Simulation summary

r²SCAN run on Al2In3Y3 [Cmcm, No. 63] finished: interband ε_2 averaged over 800–2500 nm = 33